Computed values

BiSbSe3 [Pmn21], neutral O interstitial, 40-atom cell, from the pure elements by HSE06+D3(BJ) (remark: doubtful: it includes the strain energy of another functional's geometry) => E$_{f}$ -0.57 eV
Ta$_{4}$CoP [I422, #97], neutral tantalum-on-cobalt antisite, 24-atom supercell, elemental reference states by DFT (LDA) (remark: doubtful: it includes the strain energy of another functional's geometry) => E$_{f}$ 2.81 eV
GaAl$_{2}$As$_{2}$Sb [Imm2, #44], neutral aluminum-site vacancy, 30-atom supercell, elemental reference states by MS-B86bl (remark: doubtful: it includes the strain energy of another functional's geometry) => E$_{f}$ 3.56 eV
La$_{2}$Co$_{3}$RuGe$_{4}$ [P-4m2, #115], neutral cobalt-site vacancy (site 2 of 3), 30-atom supercell, elemental reference states by MACE-MPA-0 (machine-learned potential) => E$_{f}$ 0.82 eV
Ag$_{2}$CuAl$_{4}$ [Imm2, #44], neutral aluminum-site vacancy (next to 5 Ag, 3 Al and 4 Cu), 35-atom supercell, elemental reference states by DFT-r2SCAN => E$_{f}$ 0.77 eV
Mg$_{4}$Rh$_{2}$AuCu [R-3m, #166], neutral magnesium-site vacancy (14-fold site), 32-atom supercell, elemental reference states by DFT-PBEsol => E$_{f}$ 2.54 eV
Hg$_{3}$As$_{2}$Cl$_{2}$ [P-1, #2], neutral arsenic-site vacancy, 35-atom supercell, elemental reference states by PET-OMat-S+D3(BJ) (machine-learned potential) => E$_{f}$ 0.85 eV
GeSiO4 [P-421m], neutral Si vacancy, 24-atom cell, from the pure elements by DFT-PBEsol => E$_{f}$ 14.42 eV
CdHg$_{3}$Zn$_{3}$Te$_{7}$ [R3m, #160], neutral mercury-on-zinc antisite (site 3 of 3), 42-atom supercell, elemental reference states by DFT-HSE06 => E$_{f}$ 0.60 eV
Sc$_{6}$Ir$_{5}$Pt [Cmmm, #65], neutral iridium-site vacancy (site 2 of 3), 36-atom supercell, elemental reference states by DFT-r2SCAN => E$_{f}$ 2.03 eV
LiLa$_{2}$MoO$_{6}$ [P2$_{1}$/c, #14], neutral oxygen-site vacancy (site 3 of 3), 40-atom supercell, elemental reference states by DFT-PBEsol => E$_{f}$ 5.40 eV
KIBr2 [R-3m], neutral K vacancy, 28-atom cell, from the pure elements by DFT-r2SCAN => E$_{f}$ 4.51 eV
Mg2Ga3AlO8 [R3m], neutral O vacancy (next to 2 Ga and 2 Mg), 28-atom cell, from the pure elements by DFT (LDA) (remark: doubtful: it includes the strain energy of another functional's geometry) => E$_{f}$ 5.69 eV
Zr$_{7}$C$_{2}$N$_{5}$ [C2/m, #12], neutral zirconium-site vacancy (site 3 of 4), 42-atom supercell, elemental reference states by DFT-PBEsol => E$_{f}$ 6.33 eV
YNi$_{2}$Al$_{3}$ [P6/mmm, #191], neutral yttrium-site vacancy (18-fold site), 36-atom supercell, elemental reference states by r2SCAN+SOC => E$_{f}$ 4.35 eV
double perovskite Sr$_{2}$LuNbO$_{6}$, neutral lutetium-site vacancy, 40-atom supercell, elemental reference states by PET-OMat-S+D3(BJ) (machine-learned potential) => E$_{f}$ 13.75 eV
Sc$_{8}$Si$_{3}$Te$_{4}$Se [R-3m, #166], neutral tellurium-on-silicon antisite, 32-atom supercell, elemental reference states by r2SCAN+SOC (remark: doubtful: it includes the strain energy of another functional's geometry) => E$_{f}$ -0.89 eV
MgCd$_{2}$Sn$_{2}$Se$_{5}$ [Cm, #8], neutral tin-site vacancy (site 2 of 2), 30-atom supercell, elemental reference states by rMS-RPBEl (remark: doubtful: it includes the strain energy of another functional's geometry) => E$_{f}$ 0.34 eV
Pd$_{2}$AuZn$_{3}$ [P4/mmm, #123], neutral zinc-on-palladium antisite, 24-atom supercell, elemental reference states by DFT-r2SCAN => E$_{f}$ 1.20 eV
MoPt$_{2}$Ag [P4/mmm, #123], neutral silver-site vacancy, 32-atom supercell, elemental reference states by DFT-HSE06 (remark: doubtful: it includes the strain energy of another functional's geometry) => E$_{f}$ 1.30 eV
SrLa$_{5}$In$_{6}$ [Immm, #71], neutral strontium-on-lanthanum antisite (site 2 of 3), 24-atom supercell, elemental reference states by DFT-HSE06 (remark: doubtful: it includes the strain energy of another functional's geometry) => E$_{f}$ 0.48 eV
ScCuIn [P63/mmc], neutral Sc interstitial, 36-atom cell, from the pure elements by DFT-r2SCAN => E$_{f}$ 1.34 eV
Ga7As6Sb [Cm], neutral As vacancy (site 6 of 6), 42-atom cell, from the pure elements by DFT-r2SCAN => E$_{f}$ 3.68 eV
Ca2MgPt4Sn3 [P-4m2], neutral Sn-on-Ca antisite, 30-atom cell, from the pure elements by DFT-r2SCAN => E$_{f}$ 2.73 eV